crystal; symmetry; system; theory; remark; surface energy γ [J/m^2]
MnHfO3; R3c; (01-12) surface; r2SCAN+U; may be polar; 1.54
Ag-Zn compound Ag13Zn2; P-1; (12-3) facet; r²SCAN; perhaps lowered by a distortion; 0.97
Ba3Pd2; R-3; (02-21) surface; r²SCAN; -; 0.45
Ag15Ge2P15N32; I-4; (100) surface; r²SCAN; -; 1.89
InMg7MoSb16Sn7 (01-1) surface; P1; -; r2SCAN+rVV10; -; 0.53
Sc-Ga compound ScGa3; P63/mmc; (20-21) facet; r²SCAN; -; 0.92
MnRh4Ga3; Fd-3m; (110) surface; r²SCAN; -; 1.79
F2HO6RbTe2 (010) surface; P1; -; r2SCAN+rVV10; -; 0.29